DFT results

[r2SCAN meta-GGA] Ni6Ge2Si (P-62m), no spin: density = 8.40 g/cm³, cohesive energy = 4.85 eV/atom, states at Fermi level = 0.26 per eV per atom
[HSE06 hybrid DFT] KAu3Te2 (P-3m1): calculated band gap = 1.51 eV
[r2SCAN+rVV10] NaLi2AlF6 (P42/n): volume = 9.5 Å³ per atom
[GGA-PBE] AcAg2BS4 (I-42m): volume = 20.4 Å³ per atom
[r2SCAN meta-GGA] TaON (P213): energy of formation = -1.83 eV per atom
[r2SCAN meta-GGA] BaCuCrS3 (Cmcm): shear modulus = 40 GPa, Young's modulus = 100 GPa
[r2SCAN meta-GGA] Gd2MgPd2 (P4/mbm) (remark: the magnetic order is undecided): net moment = 2.97 μB per atom
[r2SCAN+rVV10] TlCoS2 (R-3m): energy of formation = -0.43 eV per atom